Simulation summary

InGaZnO4 quenched into the amorphous state at 270 K ps⁻¹, O atom (of a hydroxyl; neighbours In at 2.12 Å (which has 5 O), Zn at 2.17 Å (5 O), In at 2.37 Å (6 O); H at 0.973 Å; 0.97 Å from the defect) at interstitial H (charge +1; as a hydroxyl; nearest metals Ga at 2.6 Å, Zn at 2.7 Å, In at 2.7 Å, In at 3.0 Å and In at 3.0 Å)
functional: r2SCAN with half a core hole
remark: such values missed their lab check; a learned potential made the glass; includes a lasting rearrangement of the glass
shift of the onset of the O K-edge absorption (relative to the same atom without the defect): 1.42 eV
shift of the centroid of the O K-edge absorption (relative to the same atom without the defect): 1.35 eV

amorphous In-Ga-Zn oxide (In:Ga:Zn = 2:3:1), O atom (neighbours Ga at 1.87 Å (which has 4 O), Ga at 1.88 Å (4 O), Ga at 1.92 Å (4 O); 2.9 Å from the defect) at an O vacancy (charge 0; the missing O was bonded to 1 In and 2 Ga; nearest metals Ga at 1.6 Å, In at 1.7 Å, Ga at 2.8 Å, Ga at 3.2 Å and Ga at 3.6 Å)
functional: LAK with a full core hole on r2SCAN geometries
remark: such values missed their lab check; a learned potential made the glass; includes a lasting rearrangement of the glass
shift of the onset of the O K-edge absorption (relative to the same atom without the defect): 0.54 eV
shift of the centroid of the O K-edge absorption (relative to the same atom without the defect): 0.16 eV

In-Zn-O in the amorphous phase (In:Zn at. ratio 1:5), O atom (of a hydroxyl; neighbours Zn at 2.01 Å (which has 4 O), Zn at 2.08 Å (5 O), In at 2.25 Å (5 O); H at 0.991 Å; 0.99 Å from the defect) at interstitial H (charge +1; as a hydroxyl; nearest metals Zn at 2.4 Å, In at 2.8 Å, Zn at 2.8 Å, Zn at 2.8 Å and In at 2.9 Å)
functional: r2SCAN with half a core hole
remark: such values missed their lab check; a learned potential made the glass; includes a lasting rearrangement of the glass
shift of the onset of the O K-edge absorption (relative to the same atom without the defect): 1.74 eV
shift of the centroid of the O K-edge absorption (relative to the same atom without the defect): 1.58 eV

amorphous oxide with a metal composition of In:Ga:Zn = 2:1:1, O atom (of a hydroxyl; neighbours In at 2.08 Å (which has 6 O), In at 2.29 Å (6 O), In at 2.51 Å (7 O); H at 0.982 Å; 0.98 Å from the defect) at interstitial H (charge +1; as a hydroxyl; nearest metals Zn at 2.5 Å, In at 2.5 Å, Ga at 2.7 Å, In at 2.7 Å and In at 2.9 Å)
functional: r2SCAN with a full core hole
remark: such values missed their lab check; a learned potential made the glass; includes a lasting rearrangement of the glass
shift of the onset of the O K-edge absorption (relative to the same atom without the defect): 1.84 eV
shift of the centroid of the O K-edge absorption (relative to the same atom without the defect): 0.84 eV